Calculated properties

r2SCAN+rVV10 predicts that a •O=Hf2 center near the interface of a-HfO$_{2}$ with single-layer MoS$_{2}$ (1.2 Å into the amorphous HfO2 from interface 1, total charge 0, reaction: O-H → bare O + H on a nearby anion) (remark: one path at one site in one model; the products have a lower arrangement; only H's modes are counted; not checked against measurements) has a vibrational zero-point term in the forward activation barrier for ¹H of -0.132 eV, a ZPE(TS) − ZPE(initial state), D isotope of -0.094 eV, a ΔE$_{ZPE}$,rev (H) of -0.143 eV, a zero-point shift of the backward barrier, ²H of -0.101 eV, a reaction-energy shift from zero-point motion for ¹H of 0.010 eV and a ZPE(final state) − ZPE(initial state), D isotope of 0.007 eV.